Computed values

| Compound | Symmetry | Case | Theory | Dimensionless e-ph coupling constant |
|---|---|---|---|---|
| orthorhombic BNZr3 | No. 63 | - | linear response in r2SCAN | 0.50 |
| cubic Ge2Ni | No. 225 | spin-orbit: if heavy | linear response in r2SCAN | 0.40 |
| rhombohedral AgSbTe3 | No. 160 | - | linear response in PBEsol | 0.78 |
| monoclinic CHf6N5 | No. 12 | - | linear response in r2SCAN | 0.59 |